[PET-OMat-S+D3(BJ) (machine-learned potential)] Ba2MnH7 in Cm, no. 8: enthalpy of formation = -0.40 eV/atom
[DFT-LDA] CaTiZnGa in F-43m, no. 216 (remark: doubtful): enthalpy of formation = -0.15 eV/atom
[HSE06 hybrid DFT] Ta2GaC in R-3m, no. 166 (remark: doubtful: it includes the strain energy of another functional's geometry): enthalpy of formation = -0.54 eV/atom
[DFT-LDA] BiPO4 in Cmcm, no. 63: enthalpy of formation = -2.31 eV/atom; vs expt.: BiPO4 (monoclinic, P21/c): formation enthalpy = -1173 kJ/mol
[r2SCAN meta-GGA] In2AlGaSe4 in C2, no. 5: enthalpy of formation = -0.66 eV/atom
[vdW-DF-cx] Bi2MoO6 in I-42m, no. 121 (remark: doubtful: it includes the strain energy of another functional's geometry): enthalpy of formation = -1.73 eV/atom
[DFT (PBEsol)] Rb2YScS4 in P-3m1, no. 164: enthalpy of formation = -1.85 eV/atom
[HSE06 hybrid DFT] NiGaAs in P4/nmm, no. 129: enthalpy of formation = -0.25 eV/atom